Computed values

| Formula | Symmetry | System | Theory | Heat of formation [eV atom⁻¹] | observed |
|---|---|---|---|---|---|
| ZrSe | P6_3/mmc | - | DFT-r2SCAN | -1.45 | - |
| MgP2 | Pa-3 | - | DFT-r2SCAN | -0.05 | - |
| LaBi (lanthanum bismuthide) | Fm-3m | spin polarisation off | DFT-r2SCAN | -1.31 | LaBi (NaCl type, Fm-3m): formation enthalpy -53 kcal/mol |
| Zn2FeCr3O8 | R-3m | - | r²SCAN+U | -2.12 | - |
| Sc2TiB5 | Cmcm | - | DFT-PBE | -0.82 | - |
| AgMnCl3 | R-3 | - | r²SCAN+U+rVV10 | -1.21 | - |
| Na2MgSn | P63/mmc | - | DFT-r2SCAN | -0.28 | - |
| ErRh2Cd | Fm-3m | - | DFT-r2SCAN | -0.66 | - |